Calculated properties

Rh3Co13 [P-6m2, No. 187], substitutional Cu on the Rh site (site 1 of 2), sublattice concentration 1/9; PBEsol; substitution energy 0.21 eV
PdCr2Te4 [I41/amd, No. 141], substitutional Ni on the Cr site, sublattice concentration 1/8; vdW-DF2 (remark: doubtful: it includes the strain energy of another functional's geometry); substitution energy 0.20 eV
Sc5Ge3 [P63/mcm], Na substituting for Ge, 1 in 12; GAM; substitution energy 3.76 eV
YSc2Al3N6 [P-3m1, No. 164], substitutional S on the N site (next to 6 Al), sublattice concentration 1/24; LDA (remark: doubtful: it includes the strain energy of another functional's geometry); substitution energy 1.26 eV